[ωB97X-D3(BJ)] SiF₃OH + H₂O → SiF₂(OH)₂ + HF TS (protolysis, gas phase), reaction path with spin multiplicity 1: H-F distance (forming bond) = 1.23 Å, H-F Mayer bond order (forming bond) = 0.38
[HSE06] wurtzite AlN (P63mc), Ti on Al's site, charge -1, 2 unpaired electrons: on-site force constant of Ti (softest direction) = 7.3 eV/Å², on-site force constant of Ti (intermediate direction) = 18.9 eV/Å², on-site force constant of Ti (stiffest direction) = 18.9 eV/Å²
[RPBE on r2SCAN geometries] palladium silicide (No. 189), In_{Pd}, most favorable crystallographically distinct site (remark: not checked against measurements): solution energy (against bulk In and bulk Pd) = 1.24 eV
[r2SCAN+rVV10 on r2SCAN geometries] low-quartz SiO₂(0001) with 9.7 geminal silanols per square nanometre, in which 9.7 OH per square nanometre have been exchanged for F, one impact of a neutral 50 eV Ar atom, polar angle 0°, aim 0.1 Å from highest Si, trajectory clearing F at 1.3 Å above the top by 0.91 Å and Si at the top by 0.10 Å, T_slab = 0 K (remark: not checked against measurements; one trajectory, not a mean): lasting energy change (of the relaxed slab and whatever left it, at rest, over the untouched slab and the free projectile) = 7.87 eV